Computed values

* wurtzite CdS, palladium in an interstitial position (Pdᵢ): r2SCAN+rVV10 closest palladium–sulfur distance, charge state +2 2.67 Å, closest palladium–sulfur distance, charge state 0 2.50 Å